Simulation summary

1. [MoOF₄(HF)] in water, distorted octahedron, spin multiplicity 1: ωB97M-V/SMD//B3LYP-D4 with no outer waters Wiberg bond index (WBI) between Mo and F 0.72, Wiberg bond order from Mo to HF 0.09, Wiberg bond index (WBI) of the Mo–oxo bond 2.01